DFT results

formula  space group  case  method  remark  result
Cu2ZnSnO4  C2/m, #12  Ga substitutional on Zn, 1 out of 4  DFT-PBEsol  -  energy of substitution -0.3 eV
AgInBi(1 0 0)  Immm, #71  6.2 Å thin film  hybrid DFT (HSE06)  doubtful: it includes the strain energy of another functional's geometry  surface energy 0.5 J/m^2
SnGe4S2Se3(11-20)  R3m, #160  5.9 Å thin film  DFT (LDA)  doubtful: the cells may differ in a second way, such as a distortion that only some of them made, so their differences needn't come from the stated change  IP 4.9 eV
RuS (ruthenium monosulfide)  P4/nmm, #129  two-dimensional (2D) nanosheet, 4-layer slab  HSE06+D3(BJ)  -  DOS within ~0.2 eV of EF 0.209 states/eV per atom
ScHf3N4  Pm-3m, #221  neutral Hf vacancy, calculated in a cell of 32 atoms  r²SCAN+D3(BJ)  -  DOS within ~0.4 eV of EF 0.220 states/eV per atom
Sc4FeTe(0 0 1)  C2/c, #15  7.6 Å thin film  r²SCAN+rVV10  -  DOS within ~0.2 eV of EF 0.979 states/eV per atom
CaLa2As2  P4/mbm, #127  -  DFT-PBEsol  -  cell volume per atom 27 Å³ per atom
InSb (indium(III) antimonide)  -  neutral Sb vacancy, Sb-rich environment, 32 atoms per supercell  DFT-PBEsol  -  ΔEf 2.5 eV